Simulation summary

crystal, space group, theory, remark, energy relative to the rock-salt phase [meV/atom]
NiAs-type magnesium selenide, "P6₃/mmc, No. 194", PW91, doubtful: it includes the strain energy of another functional's geometry, 8.73